According to r²SCAN with spin–orbit coupling, Ca3ZnO4 in Pmn21 has a spin splitting ΔE_VB of 0.00 meV and a spin-orbit-induced spin splitting in the conduction band of 0.00 meV. According to r²SCAN with spin–orbit coupling, Fr2NaSbCl6 in Fm-3m has a spin splitting ΔE_VB of 0.00 meV, a linear-in-k valence-band spin-splitting parameter of 0.00 eV Å, a spin-orbit-induced spin splitting in the conduction band of 0.00 meV and a SOC-induced spin-splitting parameter α (conduction band) of 0.00 eV Å. At the r²SCAN with spin–orbit coupling level, tetragonal Ba4P2O in #107 shows a spin splitting ΔE_VB of 0.00 meV and a spin-orbit-induced spin splitting in the conduction band of 0.00 meV. At the r²SCAN with spin–orbit coupling level, monoclinic GaS2BrO8 in #12 shows a spin splitting ΔE_VB of 0.00 meV, a linear-in-k valence-band spin-splitting parameter of 0.00 eV Å, a spin-orbit-induced spin splitting in the conduction band of 0.00 meV and a SOC-induced spin-splitting parameter α (conduction band) of 0.00 eV Å. At the r²SCAN with spin–orbit coupling level, trigonal silver hexafluorotantalate in #163 shows a spin splitting ΔE_VB of 0.00 meV, a linear-in-k valence-band spin-splitting parameter of 0.00 eV Å, a spin-orbit-induced spin splitting in the conduction band of 0.00 meV and a SOC-induced spin-splitting parameter α (conduction band) of 0.00 eV Å. According to r²SCAN with spin–orbit coupling, monoclinic CdCeNa2Se4 in #10 has a spin splitting ΔE_VB of 0.00 meV, a linear-in-k valence-band spin-splitting parameter of 0.00 eV Å, a spin-orbit-induced spin splitting in the conduction band of 0.00 meV and a SOC-induced spin-splitting parameter α (conduction band) of 0.00 eV Å. According to r²SCAN with spin–orbit coupling, monoclinic MgCa2SrF8 in #10 has a spin splitting ΔE_VB of 0.00 meV, a linear-in-k valence-band spin-splitting parameter of 0.00 eV Å, a spin-orbit-induced spin splitting in the conduction band of 0.00 meV and a SOC-induced spin-splitting parameter α (conduction band) of 0.00 eV Å. At the r²SCAN with spin–orbit coupling level, monoclinic C11H11ClO3 in #4 shows a spin splitting ΔE_VB of 0.00 meV and a spin-orbit-induced spin splitting in the conduction band of 0.00 meV. At the r²SCAN with spin–orbit coupling level, monoclinic C3H10NI in #11 shows a spin splitting ΔE_VB of 0.00 meV, a linear-in-k valence-band spin-splitting parameter of 0.00 eV Å, a spin-orbit-induced spin splitting in the conduction band of 0.00 meV and a SOC-induced spin-splitting parameter α (conduction band) of 0.00 eV Å. According to r²SCAN with spin–orbit coupling, rhombohedral ZnK4F6 in #167 has a spin splitting ΔE_VB of 0.00 meV, a linear-in-k valence-band spin-splitting parameter of 0.00 eV Å, a spin-orbit-induced spin splitting in the conduction band of 0.00 meV and a SOC-induced spin-splitting parameter α (conduction band) of 0.00 eV Å. According to r²SCAN with spin–orbit coupling, RbLiTeCl6 in P312 has a spin splitting ΔE_VB of 12 meV and a spin-orbit-induced spin splitting in the conduction band of 250 meV. At the r²SCAN with spin–orbit coupling level, monoclinic C10H11BrO2 in #4 shows a spin splitting ΔE_VB of 0.00 meV, a linear-in-k valence-band spin-splitting parameter of 0.07 eV Å and a spin-orbit-induced spin splitting in the conduction band of 0.00 meV. At the r²SCAN with spin–orbit coupling level, trigonal Ca6N3ICl2 in #164 shows a spin splitting ΔE_VB of 0.00 meV, a linear-in-k valence-band spin-splitting parameter of 0.00 eV Å, a spin-orbit-induced spin splitting in the conduction band of 0.00 meV and a SOC-induced spin-splitting parameter α (conduction band) of 0.00 eV Å. At the r²SCAN with spin–orbit coupling level, C12H20N2O2 in P-1 shows a spin splitting ΔE_VB of 0.00 meV, a linear-in-k valence-band spin-splitting parameter of 0.00 eV Å, a spin-orbit-induced spin splitting in the conduction band of 0.00 meV and a SOC-induced spin-splitting parameter α (conduction band) of 0.00 eV Å. At the r²SCAN with spin–orbit coupling level, triclinic AgK2ClF6 in #2 shows a spin splitting ΔE_VB of 0.00 meV, a linear-in-k valence-band spin-splitting parameter of 0.00 eV Å, a spin-orbit-induced spin splitting in the conduction band of 0.00 meV and a SOC-induced spin-splitting parameter α (conduction band) of 0.00 eV Å. At the r²SCAN with spin–orbit coupling level, orthorhombic LaRb3O3 in #74 shows a spin splitting ΔE_VB of 0.00 meV, a linear-in-k valence-band spin-splitting parameter of 0.00 eV Å, a spin-orbit-induced spin splitting in the conduction band of 0.00 meV and a SOC-induced spin-splitting parameter α (conduction band) of 0.00 eV Å.